First-principles data

Within LAK on r2SCAN geometries, an O atom (bonded to 2 In and 1 Ga; 3.45 Å from the defect) at interstitial H (charge +1; as a hydroxyl; nearest metals Zn at 2.6 Å, In at 2.6 Å, In at 2.7 Å, Ga at 3.4 Å and Ga at 3.4 Å) in amorphous InGaZnO4 cooled from the melt at 270 K/ps (remark: such values missed their lab check; a learned potential made the glass) is found to have a ¹⁷O quadrupole coupling constant (C_Q) of 5.69 MHz.